Computed values

formula, system, functional, remark, result
InGaZnO₄ (amorphous), "O atom (bonded to 1 In, 1 Ga and 3 Zn at 1.95 to 2.64 Å), defect-free, quenched sample 6", HSE06 on r²SCAN geometries, such values missed their lab check; a learned potential made the glass, ¹⁷O quadrupole coupling constant (C_Q) -2.80 MHz
Ga₂O₃ (amorphous), "O atom (bonded to 4 Ga; 3.01 Å from the defect) at interstitial H (charge -1; as H on metal; nearest metals Ga at 1.5 Å, Ga at 2.7 Å, Ga at 2.9 Å, Ga at 3.1 Å and Ga at 3.4 Å)", HSE06 on r²SCAN geometries, such values missed their lab check; a learned potential made the glass; usually not the lowest form at this charge, ¹⁷O quadrupole coupling constant (C_Q) -2.05 MHz
amorphous In-Ga-Zn oxide (In:Ga:Zn = 2:2:1), "O atom (of a hydroxyl; neighbours Zn at 1.93 Å (which has 4 O), In at 2.13 Å (6 O), In at 2.29 Å (5 O); H at 1.044 Å; 1.04 Å from the defect) at interstitial H (charge -1; as a hydroxyl; nearest metals Zn at 2.3 Å, Ga at 2.4 Å, Ga at 2.4 Å, In at 2.8 Å and In at 2.9 Å)", DFT (r2SCAN), "such values missed their lab check; a learned potential made the glass; it may ionize in a larger cell; metals trap two of the electrons, and in HSE06 such forms are almost never as stable as charge +1", ¹⁷O quadrupole coupling constant (C_Q) -1.76 MHz; quadrupolar asymmetry parameter ηQ 0.84
a-In–Ga–Zn–O with cation ratio In:Ga:Zn = 1:1:4, "O atom (bonded to 2 In and 1 Zn; 3.90 Å from the defect) at an O vacancy holding two H (charge +2; as one H on metal and a hydroxyl; the missing O was bonded to 1 In and 3 Zn; nearest metals Zn at 1.9 Å, Zn at 2.0 Å, Zn at 2.4 Å, In at 2.6 Å and Ga at 3.1 Å)", HSE06 on r²SCAN geometries, such values missed their lab check; a learned potential made the glass, ¹⁷O quadrupole coupling constant (C_Q) 5.18 MHz
amorphous In-Ga-Zn oxide (In:Ga:Zn = 1:3:2), "O atom (bonded to 1 In, 1 Ga and 1 Zn; 2.98 Å from the defect) at interstitial H (charge +1; as a hydroxyl; nearest metals Ga at 2.4 Å, Zn at 2.6 Å, In at 2.6 Å, Ga at 2.7 Å and Zn at 2.9 Å)", HSE06 on r²SCAN geometries, such values missed their lab check; a learned potential made the glass, ¹⁷O quadrupole coupling constant (C_Q) 5.20 MHz
amorphous Ga-Zn oxide (Ga:Zn = 1:2), "O atom (bonded to 2 Ga and 1 Zn; 2.23 Å from the defect) at interstitial H (charge +1; as a hydroxyl; nearest metals Zn at 2.5 Å, Zn at 2.5 Å, Zn at 2.5 Å, Zn at 2.9 Å and Ga at 2.9 Å)", DFT (r2SCAN), such values missed their lab check; a learned potential made the glass, ¹⁷O quadrupole coupling constant (C_Q) 4.43 MHz; quadrupolar asymmetry parameter ηQ 0.43
a-In–Ga–Zn–O with cation ratio In:Ga:Zn = 10:1:1, "O atom (bonded to 4 In at 2.17 to 2.30 Å), defect-free, quenched sample 4", r²SCAN with semicore states, such values missed their lab check; a learned potential made the glass, ¹⁷O quadrupole coupling constant (C_Q) 2.24 MHz
a-In–Ga–Zn–O with cation ratio In:Ga:Zn = 4:1:1, "O atom (bonded to 2 In and 1 Zn at 2.05 to 2.12 Å), defect-free, quenched sample 4", LAK on r²SCAN geometries, such values missed their lab check; a learned potential made the glass, ¹⁷O quadrupole coupling constant (C_Q) 4.13 MHz
a-InZnO (In:Zn = 1:3), "O atom (neighbours Zn at 1.84 Å (which has 3 O), Zn at 1.92 Å (4 O), Zn at 2.01 Å (4 O), Zn at 2.12 Å (5 O); 2.83 Å from the defect) at an O vacancy (charge +2; the missing O was bonded to 2 In and 1 Zn; nearest metals In at 2.3 Å, Zn at 2.3 Å, In at 2.7 Å, Zn at 2.8 Å and Zn at 2.9 Å)", DFT (r2SCAN), such values missed their lab check; a learned potential made the glass, ¹⁷O quadrupole coupling constant (C_Q) 2.77 MHz; quadrupolar asymmetry parameter ηQ 0.14
a-In–Ga–Zn–O with cation ratio In:Ga:Zn = 3:1:1, "O atom (bonded to 2 In and 2 Zn; 2.54 Å from the defect) at an O vacancy (charge 0; the missing O was bonded to 2 In and 1 Zn; nearest metals In at 1.3 Å, In at 2.2 Å, Zn at 2.8 Å, Ga at 3.2 Å and In at 3.5 Å)", HSE06 on r²SCAN geometries, "such values missed their lab check; a learned potential made the glass; includes a lasting rearrangement of the glass; the sign means little, as η is near 1", ¹⁷O quadrupole coupling constant (C_Q) 3.76 MHz
amorphous In-Ga-Zn oxide (In:Ga:Zn = 1:3:6), "O atom (of a hydroxyl; neighbours Ga at 1.97 Å (which has 4 O), Zn at 2.09 Å (4 O), In at 2.52 Å (4 O); H at 0.999 Å; 1.0 Å from the defect) at interstitial H (charge -1; as a hydroxyl; nearest metals Ga at 2.4 Å, Zn at 2.6 Å, In at 2.7 Å, In at 2.7 Å and Zn at 3.0 Å)", HSE06 on r²SCAN geometries, "such values missed their lab check; a learned potential made the glass; metals trap two of the electrons, and in HSE06 such forms are almost never as stable as charge +1; the sign means little, as η is near 1", ¹⁷O quadrupole coupling constant (C_Q) 4.39 MHz; quadrupolar asymmetry parameter ηQ 0.92
a-InGaO (In:Ga = 1:1), "O atom (bonded to 3 In and 1 Ga; 3.48 Å from the defect) at an O vacancy (charge 0; the missing O was bonded to 1 In and 2 Ga; nearest metals Ga at 1.5 Å, Ga at 1.6 Å, In at 2.3 Å, In at 3.5 Å and Ga at 3.6 Å)", LAK on r²SCAN geometries, such values missed their lab check; a learned potential made the glass; includes a lasting rearrangement of the glass, ¹⁷O quadrupole coupling constant (C_Q) -2.06 MHz
a-In–Ga–Zn–O with cation ratio In:Ga:Zn = 1:1:2, "O atom (bonded to 1 Ga and 2 Zn; 3.91 Å from the defect) at interstitial H (charge +1; as a hydroxyl; nearest metals In at 2.5 Å, In at 2.6 Å, Zn at 2.7 Å, In at 2.8 Å and Zn at 2.8 Å)", HSE06 on r²SCAN geometries, such values missed their lab check; a learned potential made the glass, ¹⁷O quadrupole coupling constant (C_Q) 4.84 MHz
a-InZnO (In:Zn = 2:1), "O atom (bonded to 4 In; 2.57 Å from the defect) at interstitial H (charge -1; as a hydroxyl; nearest metals In at 2.3 Å, Zn at 2.3 Å, In at 2.4 Å, In at 2.5 Å and In at 2.9 Å)", HSE06 on r²SCAN geometries, "such values missed their lab check; a learned potential made the glass; it may ionize in a larger cell; metals trap two of the electrons, and in HSE06 such forms are almost never as stable as charge +1; includes a lasting rearrangement of the glass", ¹⁷O quadrupole coupling constant (C_Q) 2.07 MHz
a-In–Ga–Zn–O with cation ratio In:Ga:Zn = 4:2:3, "O atom (bonded to 3 In; 2.86 Å from the defect) at an O vacancy (charge +2; the missing O was bonded to 3 In; nearest metals In at 2.3 Å, In at 2.4 Å, In at 2.7 Å, Ga at 3.0 Å and Zn at 3.1 Å)", HSE06 on r²SCAN geometries, such values missed their lab check; a learned potential made the glass; includes a lasting rearrangement of the glass, ¹⁷O quadrupole coupling constant (C_Q) 5.59 MHz
a-In–Ga–Zn–O with cation ratio In:Ga:Zn = 3:2:1, "O atom (bonded to 2 In and 1 Ga; 3.29 Å from the defect) at an O vacancy (charge 0; the missing O was bonded to 3 In and 1 Ga; nearest metals Ga at 1.4 Å, In at 1.8 Å, In at 2.3 Å, In at 2.9 Å and Ga at 3.7 Å)", LAK on r²SCAN geometries, such values missed their lab check; a learned potential made the glass; the structure isn't a minimum in HSE06, ¹⁷O quadrupole coupling constant (C_Q) 5.16 MHz
amorphous Ga-Zn oxide (Ga:Zn = 2:1), "O atom (bonded to 3 Ga at 1.85 to 2.07 Å), defect-free, quenched sample 2", r²SCAN with semicore states, such values missed their lab check; a learned potential made the glass, ¹⁷O quadrupole coupling constant (C_Q) 3.91 MHz
a-InGaO (In:Ga = 3:1), "O atom (bonded to 4 In; 3.33 Å from the defect) at interstitial H (charge +1; as a hydroxyl; nearest metals In at 2.4 Å, Ga at 2.7 Å, In at 2.7 Å, In at 2.8 Å and In at 2.9 Å)", HSE06 on r²SCAN geometries, "such values missed their lab check; a learned potential made the glass; the sign means little, as η is near 1", ¹⁷O quadrupole coupling constant (C_Q) 1.89 MHz
a-In–Ga–Zn–O with cation ratio In:Ga:Zn = 5:1:3, "O atom (bonded to 4 In; 3.73 Å from the defect) at an O vacancy holding one H (charge +1; as H on metal; the missing O was bonded to 2 In, 1 Ga and 1 Zn; nearest metals In at 2.0 Å, In at 2.2 Å, Zn at 2.5 Å, Ga at 2.8 Å and Zn at 3.6 Å)", LAK on r²SCAN geometries, "such values missed their lab check; a learned potential made the glass; the structure isn't a minimum in HSE06; the sign means little, as η is near 1", ¹⁷O quadrupole coupling constant (C_Q) -2.22 MHz
a-In–Ga–Zn–O with cation ratio In:Ga:Zn = 2:1:1, "O atom (bonded to 2 In and 2 Ga; 3.92 Å from the defect) at an O vacancy holding one H (charge -1; as H on metal; the missing O was bonded to 3 In and 1 Zn; nearest metals Ga at 1.6 Å, In at 1.7 Å, In at 2.4 Å, Zn at 3.0 Å and In at 3.6 Å)", HSE06 on r²SCAN geometries, "such values missed their lab check; a learned potential made the glass; metals trap two of the electrons, and in HSE06 such forms are almost never as stable as charge +1", ¹⁷O quadrupole coupling constant (C_Q) -2.62 MHz
a-InZnO (In:Zn = 5:1), "O atom (bonded to 2 In and 1 Zn; 1.77 Å from the defect) at interstitial H (charge -1; as a hydroxyl; nearest metals Zn at 2.1 Å, In at 2.5 Å, In at 2.5 Å, In at 2.6 Å and In at 3.2 Å)", DFT (r2SCAN), "such values missed their lab check; a learned potential made the glass; it may ionize in a larger cell; metals trap two of the electrons, and in HSE06 such forms are almost never as stable as charge +1", ¹⁷O quadrupole coupling constant (C_Q) 4.42 MHz; quadrupolar asymmetry parameter ηQ 0.46
a-InGaO (In:Ga = 1:2), "O atom (bonded to 1 In and 2 Ga; 2.54 Å from the defect) at an O vacancy holding two H (charge +2; as one H on metal and a hydroxyl; the missing O was bonded to 1 In and 2 Ga; nearest metals Ga at 1.8 Å, In at 2.1 Å, Ga at 2.2 Å, In at 3.3 Å and Ga at 3.6 Å)", HSE06 on r²SCAN geometries, such values missed their lab check; a learned potential made the glass; the structure isn't a minimum in HSE06, ¹⁷O quadrupole coupling constant (C_Q) 6.09 MHz
a-InGaO (In:Ga = 1:5), "O atom (bonded to 1 In and 3 Ga; to 1 In and 2 Ga without the defect; 3.02 Å from the defect) at an O vacancy (charge 0; the missing O was bonded to 3 Ga; nearest metals Ga at 1.5 Å, Ga at 1.8 Å, Ga at 2.1 Å, Ga at 3.2 Å and Ga at 3.5 Å)", DFT (r2SCAN), such values missed their lab check; a learned potential made the glass, ¹⁷O quadrupole coupling constant (C_Q) -3.97 MHz; quadrupolar asymmetry parameter ηQ 0.65
a-In–Ga–Zn–O with cation ratio In:Ga:Zn = 2:1:3, "O atom (bonded to 1 In, 1 Ga and 1 Zn; 2.93 Å from the defect) at an O vacancy holding one H (charge +1; as H on metal; the missing O was bonded to 2 In, 1 Ga and 1 Zn; nearest metals In at 2.1 Å, In at 2.3 Å, Ga at 2.3 Å, Zn at 3.0 Å and Zn at 3.4 Å)", DFT (r2SCAN), such values missed their lab check; a learned potential made the glass, ¹⁷O quadrupole coupling constant (C_Q) -2.25 MHz; quadrupolar asymmetry parameter ηQ 0.47
In₂O₃ (amorphous), "O atom (bonded to 3 In; 3.00 Å from the defect) at an O vacancy (charge 0; the missing O was bonded to 4 In; nearest metals In at 2.0 Å, In at 2.0 Å, In at 2.4 Å, In at 2.7 Å and In at 4.0 Å)", DFT (r2SCAN), such values missed their lab check; a learned potential made the glass; it may ionize in a larger cell, ¹⁷O quadrupole coupling constant (C_Q) 6.21 MHz; quadrupolar asymmetry parameter ηQ 0.16
a-In–Ga–Zn–O with cation ratio In:Ga:Zn = 1:2:1, "O atom (bonded to 2 Ga and 2 Zn; 3.65 Å from the defect) at an O vacancy holding one H (charge -1; as H on metal; the missing O was bonded to 1 In, 2 Ga and 1 Zn; nearest metals Ga at 1.8 Å, In at 2.0 Å, In at 2.2 Å, Zn at 2.5 Å and In at 3.2 Å)", LAK on r²SCAN geometries, "such values missed their lab check; a learned potential made the glass; the structure isn't a minimum in HSE06; metals trap two of the electrons, and in HSE06 such forms are almost never as stable as charge +1; the sign means little, as η is near 1", ¹⁷O quadrupole coupling constant (C_Q) 3.58 MHz